Computed values

Formula; Symmetry; System; Method; Remark; Result
Al2GaP2Sb; I-4m2; +2% (001) biaxial strain; r²SCAN; without LO-TO splitting; highest Γ-point phonon frequency 408 cm⁻¹
AuPtScMg; F-43m; -; r²SCAN; doubtful: two programs disagree under PBEsol; resistivity ρ at 300 K 12.0 μΩ·cm